Calculated properties

Q: What does MACE-MPA-0 (machine-learned potential) give for Fe₈Co₇Ni [P4/mmm, #123] (biaxial ε_∥ = +1%, (001) plane)?
A: The volume is 11.8 Å³/atom.

Task: estimate the GGA-PBEsol result for PtPdNi2Ge4 [Pm].
Answer: volume 14.6 Å³/atom